Calculated properties

compound & case & functional & remark & log10 of the site-normalized net reaction rate in s⁻¹ at 150 °C, with competing channels neglected & log10 of the site-normalized net reaction rate in s⁻¹ at 250 °C, with competing channels neglected & log10 of the site-normalized net reaction rate in s⁻¹ at 350 °C, with competing channels neglected \\
\hline
bare W(110) & reaction [C4H7O]* + Hf(NMe2)4 → NMe2* + [C4H7O]Hf(NMe2)3* (Hf(NMe2)4 = tetrakis(dimethylamido)hafnium) at a full inhibitor layer of butanal (bound by butanal → C4H7O* + ½ H2; 4.0 per nm²), less one molecule per cell,, 1.48 nm² cell, gas at 10 Pa & transition-state theory on rev-vdW-DF2//r²SCAN+rVV10 & not checked against measurements; the product can fall back, so it assumes a further step that takes 1 s; with estimated vibrations & -13.7 & -13.4 & -14.4 \\